Q: What does r2SCAN+rVV10 give for V2Te9 in C2/c, no. 15?
A: The E(VB) − E(VB−1) in the spin channel of the valence-band maximum is 0.00 eV.